According to a learned potential, harmonic, on a structure that the potential relaxed and DFT didn't, tetragonal Li₈Y [I4/mmm] (element: Y) has a lowest optical phonon at Γ (negative if imaginary) by a learned potential of 38 cm⁻¹, a highest phonon at Γ without the LO shift by a learned potential of 363 cm⁻¹, a lowest phonon among the waves that double the cell (negative if imaginary) by a learned potential of 27 cm⁻¹, a most imaginary phonon (negative, or 0 if there is none) by a learned potential of 0 cm⁻¹, a top of the phonon spectrum by a learned potential of 363 cm⁻¹ and a mean phonon frequency by a learned potential of 204 cm⁻¹.
According to r2SCAN+rVV10, tetragonal ScNiGa₅ [P4/mmm] has a volume of 16 Å³ per atom.
At the r2SCAN meta-GGA level, trigonal Sr₂Th₂Cu₄Si [P3̄m1] shows a density of 6.43 g/cm³, an energy above competing phases of 74 meV/atom, a cohesive energy of 4.20 eV/atom and a states at Fermi level of 0.57 per eV per atom.
At the r2SCAN+rVV10 with independent particles and HSE06's gap, at long wavelengths level, GaSn2Br5 [Pbcn] shows a long-wave birefringence by independent particles of 0.091 and a long-wave refractive index by independent particles of 2.44.
At the HSE06 hybrid DFT level, cubic Sr₂AlSbO₆ [Fm3̄m] shows a computed band gap of 4.1 eV.
At the r2SCAN meta-GGA level, Mg3NF3 [Pm-3m] shows a density of 3.21 g/cm³, an energy above competing phases of -15 meV/atom and a cohesive energy of 4.61 eV/atom. Measurements on it find a density of 3.18 g/cm³ (cubic, X-ray density, powder X-ray diffraction).
According to PBEsol, harmonic, hexagonal TaH₂ [P6₃mc] (element: H) has a lowest optical phonon at Γ (negative if imaginary) by PBEsol of 121 cm⁻¹, a highest phonon at Γ without the LO shift by PBEsol of 1532 cm⁻¹, a lowest phonon among the waves that double the cell (negative if imaginary) by PBEsol of 81 cm⁻¹, a most imaginary phonon (negative, or 0 if there is none) by PBEsol of 0 cm⁻¹, a top of the phonon spectrum by PBEsol of 1560 cm⁻¹ and a mean phonon frequency by PBEsol of 871 cm⁻¹.
According to r2SCAN, of the electrons alone, monoclinic Ti(SCN)₂Cl₂ [P2/c] has a birefringence of 0.792 and a refractive index of 2.066.
At the HSE06 hybrid DFT level, trigonal Ca₂GeAsCl₅ [P3m1] shows a computed least direct gap of 1.98 eV.
At the HSE06 hybrid DFT level, Cs2TlInF6 [Fm-3m] shows a computed least direct gap of 6.01 eV, a density of 5.32 g/cm³ and an energy above competing phases of -10 meV/atom.
At the HSE06 hybrid DFT level, Li2HgGeSe4 [I-42m] shows a computed band gap of 1.9 eV. In experiments on Li2HgGeSe4 (orthorhombic, Pmn21), the band gap is 2.27 eV.
According to Boltzmann equation in PET-MAD, on a structure that the potential relaxed and DFT didn't, ScHfF7 [Cmme] (temperature: 300) has a share of the lattice thermal conductivity that is tunnelling between modes at 300 K by the Boltzmann equation in a learned potential of 17 %, a share of the heat-carrying phonons' scattering that is by four-phonon collisions at 300 K by the Boltzmann equation in a learned potential of 12 % and a free path beyond which half of the heat is carried at 300 K by the Boltzmann equation in a learned potential of 10.5 nm.
According to r2SCAN meta-GGA, Heusler LiAg2Sn [Fm-3m] has a formation energy of -0.2 eV per atom.
At the r2SCAN meta-GGA level, monoclinic MgPd(SO₄)₂ [P2₁/c] shows a formation energy of -1.6 eV per atom.
At the r2SCAN+rVV10 level, triclinic K₆BaP₈O₂₀ [P1̄] shows a volume of 17 Å³ per atom.
According to r2SCAN meta-GGA, CaCd(SeCN)4 [P-1] (gap: HSE06, wavelength: 589, thickness: 500) has a computed Kane energy of the transition across the least direct gap of 0.12 eV.
According to r2SCAN meta-GGA, Heusler LuNi₂Sn [Fm3̄m] has a resistivity at 300 K of 46 μΩ cm.
According to r2SCAN meta-GGA, tetragonal CsCd₄SnAs₂ [P4/mmm] has a density of 6.12 g/cm³, an energy above competing phases of 31 meV/atom, a cohesive energy of 2.01 eV/atom and a states at Fermi level of 0.14 per eV per atom.
At the HSE06 hybrid DFT level, orthorhombic HgCd₂Br₆ [C222] shows a computed band gap of 3.1 eV.
At the r2SCAN meta-GGA level, KGe3TaO9 [P-6c2] shows a static dielectric constant of 10.
According to r2SCAN meta-GGA, rhombohedral KLa₅Ti₅O₁₈ [R3] has an electronic permittivity of 5.57, a lowest optical vibration at Γ of 57 cm⁻¹, a highest vibration at Γ, with the longitudinal shift of 809 cm⁻¹ and a mean frequency of the polar vibrations of 90 cm⁻¹.
At the PBEsol, Reuss's bound at 300 K level, rhombohedral DyThN₂ [R3̄m] shows a Reuss bulk modulus at 300 K by PBEsol of 172 GPa.
According to r2SCAN meta-GGA, tetragonal SrPd₂Ag₄ [I4/mmm] has a density of 9.02 g/cm³, an energy above competing phases of 57 meV/atom and a states at Fermi level of 0.30 per eV per atom.
At the r2SCAN meta-GGA level, orthorhombic Be₂ThTe₂Se₂ [Cccm] shows a density of 6.34 g/cm³ and a cohesive energy of 4.32 eV/atom.